First-principles data

With DFT (PBEsol), we obtain for the (11 9 -1) surface of Ir (Fm-3m) (unreconstructed, vicinal to (110)) (remark: not checked against measurements) a work function of 5.0 eV.